Simulation summary

* PdCuZnAl(110) (P4mm, tetragonal), 8.6 Å film: DFT-HSE06 calculated electronic band gap 0.00 eV
* SrAgTeF (P4/nmm): DFT-PBEsol calculated electronic band gap 1.32 eV
* CeAgSi₂(001) (Cmcm, orthorhombic), 6.2 Å film: PBEsol+SOC calculated electronic band gap 0.00 eV
* V₃Mo₂Rh(101) (P4/mmm, tetragonal), 11.5 Å film: HISS calculated electronic band gap 0.00 eV
* RhCoZnSn (F-43m), (110) surface, 8.6 Å film: DFT (LDA) calculated electronic band gap 0.00 eV
* Au₂CuAgIn₄Te₈ (Amm2, orthorhombic): DFT-PBEsol calculated electronic band gap 0.00 eV
* Nb₆CuAs₂ (P6̄2m, hexagonal): DFT-HSE06 calculated electronic band gap 0.00 eV
* IrSF (P3m1, trigonal), 2D sheet, 2 layers: DFT (LDA) calculated electronic band gap 0.94 eV
* rutile TiO2 (P42/mnm): r2SCAN0 calculated electronic band gap 4.47 eV; vs observed: band gap 3.1 eV (rutile)
* ZrCuGa(100) (Pnma, orthorhombic), 6.5 Å film: DFT-HSE06 calculated electronic band gap 0.00 eV
* Cu2CdSiS2Se2 (Fmm2), (110) surface, 13.9 Å film: HISS calculated electronic band gap 1.88 eV
* Mn₂Co₂SiGe(112̄0) (P6̄m2, hexagonal), 7.9 Å film: DFT-PBEsol calculated electronic band gap 0.00 eV